First-principles data

Q: What does PBEsol + non-self-consistent spin-orbit coupling on rescaled r²SCAN geometries give for an unsupported (111) film with a thickness of 0.78 nm, made of OsAl in Pm-3m (9 atomic layers thick, Al-terminated top and bottom, current in the [1-21] direction at 300 K) (remark: not checked against measurements)?
A: The ballistic conductance per width is 7.47 G₀/nm, the ballistic conductance per cross-sectional area is 0.744 ×10¹⁵ S/m², the ratio to the bulk's ballistic conductance per area is 0.596 and the ratio to the bulk's conductivity (at the same constant relaxation time) is 0.293.